DFT results

| Crystal | System | Functional | Shortest W–W bond length [Å] | Maximum W–W bond length [Å] | W–O bond length to the adsorbate [Å] |
|---|---|---|---|---|---|
| clean W(110) surface | surface W atom (bonded to 10 W, and to O of the adsorbate; level with the adsorbate-free surface's top heavy atom; one of 3 alike) beside intact adsorbed HCOOH, areal coverage of 0.88 per square nanometer | r²SCAN+rVV10 | 2.68 | 3.34 | 2.11 |